Simulation summary

Within HSEsol, Fe replacing Mn in a sheet of Mn1 S2 (x_Fe = 8.33%) (remark: doubtful: the k-mesh, or the interpolation on it, may be too coarse) is found to have an EA of 5.73 eV.
A film with its surfaces parallel to the (010) planes of Ag2 Cl3 Rb1 (thickness ≈ 8 Å, indices referred to the ordered cell, Cu substituted for the outermost Ag) was studied in HISS, where its EA equals 2.87 eV.
The (11-20) facet of C4 Si1 Ti2 W1 (#156) (d$_{slab}$ = 6.5 Å) was studied in r²SCAN, where its EA equals 3.67 eV.
Within GGA-PBEsol, the (110) facet of S1 Ti1 (#109) (d$_{slab}$ = 11.3 Å) is found to have an EA of 3.21 eV.
Within GGA-PBEsol, the (11-20) surface of Li2Nb2Se3S (P3m1) (8.6 Å film) is found to have an EA of 4.16 eV.
The (001) facet of tetragonal scheelite LuNbO$_{4}$ (d$_{slab}$ = 10.7 Å) was studied in GGA-PBEsol, where its EA equals 3.77 eV.
Within r²SCAN, the (100) facet of Al1 As1 Ga1 N1 (#31) (d$_{slab}$ = 6.9 Å) is found to have an EA of 3.65 eV.
Within mTASK, the (001) facet of Mg1 O3 Ti1 (#2) (d$_{slab}$ = 10.1 Å) is found to have an EA of 2.26 eV.